| Formula | Case | Method | Remark | Energy of the transition state less that on the clean surface, both relative to the gas [eV] |
|---|---|---|---|---|
| HCOOH* → HCO* + OH* step on acac-precovered Mo(110) (2.3 acac nm⁻²) | 1.75 nm² cell, acac: acetylacetonate | rev-vdW-DF2 | this method missed its lab check on clean surfaces' barriers; the layer has a lower arrangement that the search missed; the clean surface's cell may differ in width | 0.87 |
| AlH3–N(CH3)3 bond cleavage in adsorbed AlH3(N(CH3)3) on Ir(111) precovered by 6.8 Cl/nm², giving AlH3* + N(CH3)3* | supercell area of 1.03 nm² | r2SCAN+rVV10//rev-vdW-DF2 | the same calculation in rev-vdW-DF2 missed its lab check on clean surfaces' barriers; only an estimate, as no saddle converged; the clean surface's value is doubtful | 0.10 |